First-principles data

TiAl3 [I4/mmm], Cl migration by the interstitial mechanism; r2SCAN meta-GGA (remark: not checked against measurements); migration energy E_m within the (001) plane excluding ZPE 0.33 eV; (001) in-plane migration barrier with zero-point correction 0.30 eV
P atom adsorbed on the Rh(111) surface; rev-vdW-DF2 (remark: this method missed its lab check); energy of formation from PH3(g) and H2(g) -2.26 eV
substitutional Cl at the O site in amorphous Ga2O3, O site, d(Ga–O) = 1.86, 1.86, 1.91 Å in the defect-free cell; DD-PBE0 (remark: a learned potential made the glass; not checked against measurements; one site in one model); ΔE for filling V_O with ½Cl2 (q = 0 → +1, E_F = E_CBM, negative if favorable) 0.01 eV; ΔE for filling V_O with ½Cl2 (q = +2 → +1, E_F = E_CBM, negative if favorable) -3.87 eV
amorphous multicomponent oxide with In, Ga and Zn cations in a mole ratio of 2:1:1, O atom (bonded to 1 In, 1 Ga and 1 Zn at 1.83 to 2.14 Å), quenched, defect-free, sample ID 5; r²SCAN with semicore states (remark: such values missed their lab check; a learned potential made the glass); C_Q (e²qQ/h) of ¹⁷O 6.48 MHz
gas-phase dissociation Hf(EtCp)(NMe2) → Hf(EtCp) + NMe2; r²SCAN-D4//ωB97X-D3(BJ) (remark: not checked against measurements); BDE at 0 K 3.74 eV
zinc-blende indium arsenide, B_In, charge q = 0, n_def = 1×10²⁰ cm⁻³; HSE06 (partly with r²SCAN force constants) + T-matrix and Boltzmann transport (remark: the same calculation in r2SCAN missed its lab check); ⟨τ_ph-def⁻¹⟩ at 0.5 THz (IFC perturbation only) 0.061 ns⁻¹; ⟨τ_ph-def⁻¹⟩ at 1 THz (IFC perturbation only) 1.8 ns⁻¹; ⟨τ_ph-def⁻¹⟩ at 1.5 THz (IFC perturbation only) 23 ns⁻¹; ⟨τ_ph-def⁻¹⟩ at 2 THz (IFC perturbation only) 68 ns⁻¹
gas-phase reaction ReCp(CO)2(SMe2) → ReCp(CO)2 + Me2S; a collision-limit estimate on ωB97M(2)//PBE0-D3(BJ) (remark: not checked against measurements); log10 of the upper-bound first-order rate constant (s⁻¹) in the high-pressure limit at 200 °C -5.1; log10 of the upper-bound first-order rate constant (s⁻¹) in the high-pressure limit at 300 °C -0.9; log10 of the upper-bound first-order rate constant (s⁻¹) in the high-pressure limit at 400 °C 2.1
amorphous multicomponent oxide with In, Ga and Zn cations in a mole ratio of 1:1:4, In atom (neighbours O at 2.08, 2.10, 2.14, 2.18 and 2.41 Å; nearest metal Zn at 3.23 Å; 2.12 Å from the defect) at an O vacancy (charge +2; the missing O was bonded to 1 In, 1 Ga and 1 Zn; nearest metals Ga at 1.9 Å, In at 2.1 Å, Zn at 2.3 Å, Zn at 3.2 Å and Zn at 3.3 Å); LAK on r²SCAN geometries (remark: such values missed their lab check, which had only other elements; a learned potential made the glass; includes a lasting rearrangement of the glass); ¹¹⁵In quadrupole coupling C_Q (eQV_zz/h) -185 MHz; quadrupolar asymmetry 0.66
amorphous SiO2 with 4.1 OH per nm², carrying the product of O-H* + Ru(EtCp)(dmpd) → O-Ru(EtCp)* + Hdmpd, H2 adsorbed, 1.45 nm² periodic slab, gas held at 10 Pa; transition-state theory on r²SCAN+rVV10 (remark: not checked against measurements; one patch of a glass that a learned potential made; the precursor's own reaction is doubtful; the slab has a lower form); log₁₀ of the equilibrium fractional surface coverage of the undissociated molecule at 250 °C, reactions excluded -6.9
amorphous InGaZnO4 quenched at 270 K/ps, O atom (neighbours Zn at 2.00 Å (which has 4 O), Zn at 2.00 Å (4 O), In at 2.11 Å (4 O), In at 2.16 Å (5 O); 2.52 Å from the defect) at an O vacancy holding one H (charge +1; as H on metal; the missing O was bonded to 1 In, 1 Ga and 1 Zn; nearest metals Ga at 2.0 Å, In at 2.1 Å, Zn at 2.7 Å, In at 3.1 Å and Ga at 3.4 Å); LAK on r²SCAN geometries (remark: such values missed their lab check; a learned potential made the glass; the sign means little, as η is near 1); C_Q (e²qQ/h) of ¹⁷O 1.25 MHz; quadrupolar asymmetry 0.98
amorphous multicomponent oxide with In, Ga and Zn cations in a mole ratio of 3:1:2, Ga atom (bonded to 4 O; 2.82 Å from the defect) at interstitial H (charge +1; as a hydroxyl; nearest metals In at 2.6 Å, In at 2.7 Å, In at 2.8 Å, Ga at 2.8 Å and In at 2.9 Å); r2SCAN meta-GGA (remark: such values missed their lab check; a learned potential made the glass); quadrupole interaction constant C_Q of the ⁷¹Ga nucleus 11.6 MHz; quadrupolar asymmetry 0.56
gas-phase reaction [Sc(NH2)3]2 → 2 Sc(NH2)3; ωB97M(2)//PBE0-D3(BJ) (remark: not checked against measurements); enthalpy of dissociation at 298 K 261.3 kJ mol⁻¹
4H-silicon carbide, Er_Si, 4H structure, k site of the Si sublattice, defect charge -1, 1e20 defects per cm³, BTE-RTA at 300 K, phonon-carrier scattering excluded; HSE06 (partly with r²SCAN force constants) + T-matrix and Boltzmann transport (remark: the same calculation in r2SCAN missed its lab check on dopants that give free carriers; the defect's scattering is probably a little low; from a small supercell, whose images affect the defect strongly); frequency up to which the spectral thermal conductivity integrates to 50% of κ_lat 5.9 THz; mean free path below which phonons carry 50% of the heat 86 nm
the aqueous cleavage of the Y-O bond of Y(OH)2(H2O)-OSi(OH)3 (a cluster model of a silicate of Y) by HCl, 3 further explicit waters, etchant at 1 mol/L, its parts already together, a path on which the metal first binds the new group; LC-ωPBE-D3(BJ)/SMD//B3LYP-D4 (remark: this method missed its lab check; the change with temperature is unreliable; the metal has fewer neighbors than in many solids, so may react far more easily than its film; the metal may hold too few waters; ωB97M-V's barriers on metals are below measured ones; forms with a further bridge, which can be much lower, were left out); log10 of the Eyring rate constant per bond (s⁻¹) at 80 °C and 1 M preassociated etchant 7.4
gaseous Ti2(C6H18N4Si)2(NMe2)4 in the saturated vapor over solid Ti2(C6H18N4Si)2(NMe2)4 (C6H18N4Si has SMILES CN(C)[Si]([N-2])(N(C)C)N(C)C), molecular crystal, space group P-1, 1 formula unit per primitive cell; r²SCAN-D4//rev-vdW-DF2 (remark: the same calculation in rev-vdW-DF2 missed its lab check on differences between like compounds; melting and decomposition are ignored; this method overstates metal-organics' vapor pressures, on average over tenfold); vapour-phase mole fraction at the temperature where the vapour pressure reaches 1 Torr 1
gaseous ZrF(OH)3, name: fluorotrihydroxozirconium; binary-encounter-Bethe (BEB) theory on Hartree-Fock orbitals with an ωB97M-V threshold (remark: not checked against measurements; Hartree-Fock's electronic state may differ from DFT's); total ionization cross section at an incident electron energy of 12 eV 0.0298 Å²; total ionization cross section at an incident electron energy of 15 eV 0.459 Å²; total ionization cross section at an incident electron energy of 20 eV 2.12 Å²; total ionization cross section at an incident electron energy of 30 eV 5.14 Å²; total ionization cross section at an incident electron energy of 50 eV 8.14 Å²; total ionization cross section at an incident electron energy of 70 eV 9.36 Å²
SiF2N(CH3)2 adsorbate on IrSi(011) with Si termination, indexed with axes b < a < c; rev-vdW-DF2; d_min(N–Si), adsorbate N to surface Si 1.94 Å; d_min(Si–Ir), adsorbate Si to surface Ir 2.28 Å; shortest bond from adsorbate Si to surface Si 2.74 Å; r(C–N) within the adsorbate 1.49 Å; r(N–Si) within the adsorbate 1.89 Å; r(Si–F) within the adsorbate 1.61 Å
transition state for the gas-phase ligand-exchange reaction RuCl2(CO)3 + BH3 → RuHCl(CO)3 + BH2Cl, reaction step 2 of 2 on the singlet potential energy surface; ωB97X-D3(BJ); B–Cl distance (bond formed in the reaction) 1.81 Å; MBO(B–Cl) for the bond formed during the reaction 0.99
an isolated pair of neutral Ar and Kr atoms, lowest electronic state found, classical scattering by the repulsive part of the potential, Kr striking Ar at rest, by laboratory energy; scalar-relativistic r²SCAN (remark: this method missed its lab check on noble gases' repulsion below 80 eV); nuclear stopping cross-section ε_n at an incident energy of 310 eV 601 eV Å²; nuclear stopping cross-section ε_n at an incident energy of 929 eV 1010 eV Å²; nuclear stopping cross-section ε_n at an incident energy of 3098 eV 1590 eV Å²; nuclear stopping cross-section ε_n at an incident energy of 9293 eV 2280 eV Å²
process SnHBr2(g) + e⁻ → SnHBr(g) + Br⁺(g) + 2e⁻; PBE0-D3(BJ)//ωB97X-D3(BJ) (remark: not checked against measurements); E_th (thermochemical, 0 K) 13.79 eV
aqueous cleavage of the Si-N bond of Si(OPO(OH)2)(OH)2-NHSiH3 (a cluster model of nitride in phosphoric acid) by HF with H3O⁺, extra explicit H2O: 3, etchant: 1 mol/L, preassociated, mechanism: associative; PBE0-D3(BJ)/SMD//B3LYP-D4 (remark: this method missed its lab check; ωB97M-V's Si-N barriers are far below those from measured etch rates); Gibbs free energy of activation ΔG‡ at 25 °C for the greatest climb from the reactants or any previously reached minimum 17.6 kJ mol⁻¹; log10 of the Eyring rate constant per bond (s⁻¹) at 25 °C and 1 M preassociated etchant 9.7
breakdown of Ti(HBr)(NH2)Br already adsorbed on N/Ti-terminated TiN(100) into Ti(NH2)Br* and HBr*; harmonic transition-state theory on RPBE//rev-vdW-DF2 (remark: freeing the products takes more than this barrier; a reactant or product has no intact minimum); log10 k_f(200 °C) in s⁻¹ 12.1; log10 k_f(300 °C) in s⁻¹ 12.3; log10 k_f(400 °C) in s⁻¹ 12.4
gas-phase reaction MoH2Cp2 + Si(O)(OSiH3)2 → MoH(OSiH(OSiH3)2)Cp2, second reactant: a molecular model of a silanone, which is an Si=O; surface modeled: silica; ωB97X-D3(BJ); Hirshfeld partial charge on Mo in the reaction product 0.51 e; Hirshfeld charge q(Si) at the product's reaction site 0.47 e
gaseous CuF(OH), name: fluoro(hydroxo)copper; ωB97M-V//ωB97X-D3(BJ) (remark: a ground state's spin is unsure); ΔE_relax (cation, neutral geometry → cation geometry) -0.19 eV